Computed values

crystal, system, functional, remark, "O 1s binding energy shift in the initial-state approximation, relative to the O mean in the pristine film [eV]", defect-induced initial-state shift in the O 1s binding energy of the same atom [eV]
a-InZnO (In:Zn = 2:1), "O atom (bonded to 1 In and 3 Zn; 3.88 Å from the defect) at interstitial H (charge -1; as a hydroxyl; nearest metals Zn at 2.4 Å, Zn at 2.6 Å, In at 2.7 Å, In at 2.8 Å and In at 2.8 Å)", r2SCAN meta-GGA, "not checked against measurements; a learned potential made the glass; it may ionize in a larger cell; metals trap two of the electrons, and in HSE06 such forms are almost never as stable as charge +1; without the cell's charged background, about 0.2 eV higher per unit of positive charge; with the core hole its sign may differ", -0.22, 0.12
amorphous In-Zn oxide (In:Zn = 1:5), "O atom (bonded to 1 In and 3 Zn; 3.12 Å from the defect) at two interstitial H from a split H2 (charge 0; as one H on metal and a hydroxyl; the metals nearest to either H are Zn at 1.6 Å, Zn at 2.4 Å, Zn at 2.5 Å, In at 2.6 Å and In at 2.7 Å)", r2SCAN meta-GGA, not checked against measurements; a learned potential made the glass; includes a lasting rearrangement of the glass; with the core hole its sign may differ, -0.52, -0.47